Computed values

cubic PdS$_{2}$ by optB86b-vdW (remark: doubtful: it includes the strain energy of another functional's geometry) -> energy difference ΔE with respect to the Pbca phase 27.49 meV/atom